When Mn6Co11Ga15 (space group R-3m) is calculated with r2SCAN meta-GGA (remark: the magnetic order is undecided), the magnetization M is 0.0 μB per atom.